beta-Si$_{3}$N$_{4}$, C interstitial defect (C$_{i}$), charge state +4, Cs symmetry
functional: HSE06 at r²SCAN's lattice
mean distance from C to 3 N neighbours (for the defect's C): 1.356 Å